{"compound": "clean (110) surface of molybdenum", "system": "Mo atom (bonded to 2 O and 2 Cl, and to 2 Mo of the surface) of intact adsorbed MoO2Cl2, areal coverage of 0.89 per square nanometer", "method": "r²SCAN ΔSCF on r²SCAN+rVV10 geometries", "remark": "its lab check passed, but had no case like this; partly dissociated, with a bond stretched by over 18%; at best metastable, as a reacted form is lower; less sure for a transition metal in a compound", "BE(Mo 3d5/2) relative to the Fermi edge with single-line experimental calibration [eV]": 228.10, "Mo 3d5/2 chemical shift referenced to the substrate's own Mo 3d5/2 line [eV]": 0.20, "initial-state Mo 3d5/2 chemical shift referenced to the substrate signal [eV]": 0.47, "final-state contribution to the Mo 3d5/2 core-level shift relative to the substrate peak [eV]": -0.27}